Within r2SCAN meta-GGA, S segregated at the Σ5 (210)[001] symmetric tilt grain boundary in fcc Rh (substituting for Rh 1.2 Å from the boundary plane, one solute atom per 0.81 nm²) (remark: this method missed its lab check) is found to have a solute binding energy relative to a substitutional site in bulk Rh, negative if bound of -1.73 eV.